Computed values

[r²SCAN+U] AsCu2NiO6 (space group No. 15): me* = 5.80 mₑ
[r²SCAN+rVV10] Ba3S7Ta2 (space group No. 139): electronic density of states at the Fermi level N(EF) = 0.20 per eV per atom